Calculated properties

ZrNb2Al [P4/mmm]; r²SCAN+SOC; N(E) within ~0.2 eV of E_F 0.963 states/eV per atom
Co₂AgSi₂ [No. 127], lattice fixed to that of Co₂CuSi₂; PBEsol; N(E) within ~0.2 eV of E_F 0.287 states/eV per atom